Calculations on B$_{3}$P$_{2}$N [Cmcm] with rev-vdW-DF2 (remark: doubtful: the cell and its end members may not have kept one structure) yield a ΔE$_{mix}$ vs. P63/mmc BN and P63/mmc BP of 131.8 meV/atom.